DFT results

LaNiAuGe2 (space group P4/nmm) by r²SCAN → 5d orbital population per Au atom (occupied states) 9.6, occupied Au 5d band centre relative to EF -4.95 eV, 4s orbital population per Ge atom (occupied states) 1.4, occupied Ge 4s band centre relative to EF -8.82 eV, 4p orbital population per Ge atom (occupied states) 2.9, occupied Ge 4p band centre relative to EF -3.18 eV
CuMo2O7 (space group P2/c) by r²SCAN+U → 3d orbital population per Cu atom (occupied states) 9.1, band center ε_3d − E_VBM of occupied Cu states -3.02 eV, 4d orbital population per Mo atom (occupied states) 3.3, band center ε_4d − E_VBM of occupied Mo states -3.88 eV, 2p orbital population per O atom (occupied states) 4.8, band center ε_2p − E_VBM of occupied O states -2.32 eV
LaNi2Pt (space group R-3m) by r²SCAN → 5d orbital population per Pt atom (occupied states) 9.0, occupied Pt 5d band centre relative to EF -3.62 eV
C10H14CuN2O6Se (space group P-1) by r²SCAN+rVV10 → 2p orbital population per C atom (occupied states) 2.7, band center ε_2p − E_VBM of occupied C states -5.36 eV, 2p orbital population per O atom (occupied states) 5.0, band center ε_2p − E_VBM of occupied O states -3.56 eV, 4p orbital population per Se atom (occupied states) 2.2, band center ε_4p − E_VBM of occupied Se states -4.95 eV